amorphous InGaZnO4, Ga atom (bonded to 5 O; 3.80 Å from the defect) at interstitial H (charge -1; as H on metal; nearest metals Zn at 1.6 Å, Ga at 1.7 Å, Zn at 3.0 Å, Zn at 3.2 Å and Ga at 3.3 Å) by HSE06 on r2SCAN geometries (remark: such values missed their lab check; a learned potential made the glass; usually not the lowest form at this charge) → gallium-71 quadrupolar coupling C_Q 8.3 MHz